Crystal	Space group	System	Theory	Remark	Result
Ta2AlC	P63/mmc	H trapped at a vacancy of Al, H next to 3 Ta	PBEsol on rescaled r2SCAN geometries	not checked against measurements	binding energy Eb between the vacancy and the H interstitial (zero-point vibrations omitted, positive if binding is favourable) 1.16 eV; H–vacancy binding energy (relative to interstitial H, positive for attraction, with r2SCAN ZPE correction) 1.11 eV
bare non-crystalline InGaZnO₄	-	surface O atom (bonded to Ga and In, and to Al of the adsorbate; 0.1 Å below the adsorbate-free surface's top heavy atom) beside intact adsorbed AlMe3, surface concentration Γ = 0.86 nm⁻²	r2SCAN+rVV10	one small patch, and a learned potential made the glass; at best metastable, as a reacted form is lower	O–Ga bond length 1.81 Å; O–In bond length 2.12 Å; d(O–Al_ads) 1.80 Å